First-principles data

crystal  space group  system  functional  calculated band gap [eV]
tetragonal O6ScTaZr  P42nm  (001) in-plane biaxial strain of +1.2%  HSE06 hybrid DFT  4.90
Al3PAs2  I-4m2  +2% biaxial strain in the (001) plane, other dimensions held  M05-2X  4.00